Calculated properties

Cs2SnI5Cl (space group I4mm, #107) was studied in r2SCAN+rVV10, where its mean net atomic charge of Cs from Bader analysis equals 0.85 e, its mean net atomic charge of Sn from Bader analysis equals 1.47 e, its mean net atomic charge of I from Bader analysis equals -0.50 e and its mean net atomic charge of Cl from Bader analysis equals -0.66 e.
Nb6CrGa2 (space group P-62m, #189) was studied in r2SCAN, where its interband part of Im ε(ω) at a photon energy of 3 eV equals 20 and its interband part of Im ε(ω) at a photon energy of 5 eV equals 12.
Within r2SCAN+U shifted to the HSE06 gap, FrFePO4·6H2O (space group Imm2, #44) is found to have a direct optical absorption onset E_onset at 1 μm⁻¹ of 6.12 eV, a calculated blueshift of the absorption onset from the bandgap of 2.54 eV, a direct optical absorption onset E_onset at 10 μm⁻¹ of 7.33 eV, a direct absorption coefficient at 589 nm of 0.00 per μm and a maximum theoretical PV efficiency for a 0.5-micrometer-thick absorber (direct absorption only) of 0.0 %.
Within r2SCAN+rVV10, Sn2PO4 (space group C2) is found to have a calculated band-gap energy of 0.00 eV.
Within r2SCAN, Li3Mn2TaS6 (space group C2/m, #12) is found to have an E_form of -1.27 eV per atom.
Within r2SCAN, NiAg2Zn3 (space group Cmmm, #65) is found to have a number of electrons in occupied 3d states per Ni atom of 9.1, a mean energy of the filled nickel 3d states measured from the Fermi level of -1.63 eV, a number of electrons in occupied 4d states per Ag atom of 9.9, a mean energy of the filled silver 4d states measured from the Fermi level of -5.41 eV, a number of electrons in occupied 3d states per Zn atom of 10 and a mean energy of the filled zinc 3d states measured from the Fermi level of -7.66 eV.
Ga2Te2Se (space group Cc, #9) was studied in r2SCAN+rVV10, where its stiffness coefficient c46 equals -1.3 GPa.
iridium(III) selenide (space group R-3c, #167) was studied in r2SCAN, where its band gap pressure coefficient equals -2.0 meV/GPa, its calculated bandgap volume deformation potential αV equals 0.30 eV, its calculated volume deformation potential of the minimum direct band gap equals -0.90 eV and its incompressibility K equals 148 GPa.
Ta4MnCo (space group I422, #97) was studied in r2SCAN, where its average manganese spin moment with its induced spin polarisation included equals 1.56 μB and its average cobalt spin moment with its induced spin polarisation included equals 0.34 μB.
RbAgSe3 (space group C2/c, #15) was studied in r2SCAN+rVV10, where its electron effective mass along an axis tilted 3 degrees from [101] equals 0.21 m0, its me*[010] equals 0.33 m0 and its electron effective mass along an axis tilted 8 degrees from [10−1] equals 0.76 m0.
Sc2TiZn3 (space group P4/mmm, #123) was studied in r2SCAN, where its average QTAIM atomic volume of Sc equals 12.1 Å³, its average QTAIM atomic volume of Ti equals 13.0 Å³ and its average QTAIM atomic volume of Zn equals 22.4 Å³.
Na2CaTeS4 (space group Imma, #74) was studied in r2SCAN+SOC, where its r²SCAN bandgap including SOC equals 0.82 eV.
SrZnOTe (space group Pnma, #62) was studied in r2SCAN+SOC, where its valence-band spin splitting Δv equals 0.00 meV, its valence-band spin-splitting coefficient α equals 0.00 eV Å, its spin-splitting energy ΔE (CB) equals 0.00 meV and its spin-splitting parameter α of the conduction band equals 0.00 eV Å.
V2Cu3Sb4 (space group P63/mmc, #194) was studied in r2SCAN, where its largest sphere-integrated spin magnetisation equals 1.38 μB, its splitting between spin-up and spin-down bands averaged over the top 1 eV of filled states equals 0.029 eV, its average spin splitting in the lowest 1 eV of unoccupied states equals 0.036 eV, its maximum spin polarisation of the current equals 0.0 % and its energy change from the most favourable altermagnetic order to the most favourable competing order equals 3.9 meV per magnetic atom.
MnAl3 (space group I4/mmm, #139) was studied in r2SCAN, where its g(EF) equals 0.40 per eV per atom.
Ba3CaRhO6 (space group R-3c, #167) was studied in r2SCAN, where its average QTAIM atomic volume of Ba equals 23.2 Å³, its average QTAIM atomic volume of Ca equals 12.1 Å³, its average QTAIM atomic volume of Rh equals 10.9 Å³ and its average QTAIM atomic volume of O equals 14.1 Å³.
Within r2SCAN, BaRhAs2 (space group Fmm2, #42) is found to have a g(EF) of 0.55 per eV per atom.
Within r2SCAN+rVV10, C15H12AgN3O3S (space group P-1, #2) is found to have a mean net atomic charge of Ag from Bader analysis of 0.65 e, a mean net atomic charge of C from Bader analysis of 0.10 e, a mean net atomic charge of O from Bader analysis of -0.58 e, a mean net atomic charge of N from Bader analysis of -0.58 e, a mean net atomic charge of H from Bader analysis of 0.09 e and a mean net atomic charge of S from Bader analysis of 0.17 e.
Sr2WMoO6 (space group P21/c, #14) was studied in r2SCAN+U, where its stiffness coefficient c46 equals -5.0 GPa.
Ag4InAl2 (space group P3m1, #156) was studied in r2SCAN, where its number of electrons in occupied 3p states per Al atom equals 2.4 and its mean energy of the filled aluminum 3p states measured from the Fermi level equals -3.97 eV.
Within r2SCAN, CoZn (space group Pmma) is found to have an average QTAIM atomic volume of Co of 12.1 Å³ and an average QTAIM atomic volume of Zn of 11.9 Å³.
Within r2SCAN, Ca2AgZn (space group Amm2, #38) is found to have a worst-axis ρ0λ of 20.0 ×10⁻¹⁶ Ω m².
Within r2SCAN, Sc4InSiN2 (space group P-6m2, #187) is found to have a worst-axis ρ0λ of 125 ×10⁻¹⁶ Ω m².
copper(II) tetrachloroaluminate (space group P21/c, #14) was studied in r2SCAN+rVV10, where its modulus of rigidity equals 6.2 GPa, its modulus of elasticity in tension equals 15.7 GPa, its negative ratio of transverse to axial strain equals 0.27, its mass density equals 2.39 g/cc, its incompressibility K equals 10.9 GPa and its elastic anisotropy (universal index) equals 0.97.